Computed values

Q: What does MACE-MPA-0 (machine-learned potential) give for carbon at the nitrogen position (C_N) in rocksalt titanium nitride (Fm-3m, #225) (on 1 of 16 sublattice sites)?
A: The substitutional energy is 1.39 eV.

Q: What does PET-OMAD-S (machine-learned potential) give for Zn substituting for Ga in Cu2GaScO4 (P-3m1) (1 in 4)?
A: The substitutional energy is 1.42 eV.

Q: What does PET-OMat-S (machine-learned potential) give for germanium at the silicon position (Ge_Si) in thortveitite-type yttrium pyrosilicate (on 1 of 6 sublattice sites)?
A: The substitutional energy is 3.56 eV.

Q: What does GGA-PBEsol give for Ga substituting for Ge in Co3NiGeSi3 (R3) (1 in 4)?
A: The substitutional energy is -0.52 eV.